Computed values

| crystal | symmetry | functional | volume [Å³ per atom] |
|---|---|---|---|
| B₅Ho₈Ir₂₄ | R-3m | DFT (r2SCAN) | 15.0 |
| Fe₁₄O₂₁·2H₂O | C2 | r2SCAN+U+rVV10 | 9.9 |